First-principles data

Formula  Space group  Functional  Formation enthalpy [eV atom⁻¹]  experiment
Ba4Sb3Te5F7  P3m1  r2SCAN+rVV10  -2.5  -
MgPtSi  Pnma  r²SCAN  -0.7  -
AcMgSnH  P4/nmm  r2SCAN+rVV10  -0.7  -
Nb3CAs2  P63/mmc  r²SCAN  -0.8  -
1T-Nb2CS2  -  r²SCAN  -1.0  -
Pt5ZnAs  P4/mmm  r²SCAN  -0.4  -
NaGaS2  I4/mcm  r²SCAN  -1.1  -
LaPd3  I4/mmm  r²SCAN  -0.7  -
HoCu3I6  Pmn21  r²SCAN  -0.8  -
SmVO4  P21/c  r²SCAN  -3.2  -
TlSnVO4  R3m  r2SCAN+rVV10  -1.9  -
TlVO2F2  P21  PBE0  -2.4  -
La2AlCl  R-3m  r2SCAN+rVV10  -1.1  -
Sc2BeBS  P-6m2  r²SCAN  -1.1  -
Si2H2S  Cmcm  r2SCAN+rVV10  -0.2  -
I-Cu2WS4  I-42m  HSE06+D3  -0.4  -
rock salt YBi  Fm-3m  r2SCAN+rVV10  -1.1  formation enthalpy = -44 kcal/mol, or -0.954 eV/atom (NaCl type)
Sb2As2Se5I2  C2  r2SCAN+rVV10  -0.2  -
LuAP (LuAlO3)  -  r²SCAN  -3.6  -
chalcopyrite AgAlS2  -  HSE  -0.9  -
Hg3Sb2OF6  C2  r²SCAN  -1.7  -
Cs2Cu2TiSe4  P42/mcm  r2SCAN+rVV10  -1.1  -
CsPH2  Amm2  r2SCAN+rVV10  -0.4  -
RaTaN2  P4/nmm  r2SCAN+rVV10  -1.1  -
TlInPb2  P4/mmm  r²SCAN  0.0  -
Si2N3H  Cmc21  r²SCAN  -1.1  -
RbK3Br4  Pm-3m  r2SCAN+rVV10  -2.0  -
SrMgPF  P4/nmm  r²SCAN  -2.3  -
LiBiSe2  Fd-3m  r²SCAN  -0.8  -
RbKMoO4  C2/m  r²SCAN  -2.3  -
AgMgAlCl6  P312  r2SCAN+rVV10  -1.7  -
BaIrSb  I41md  r²SCAN  -0.7  -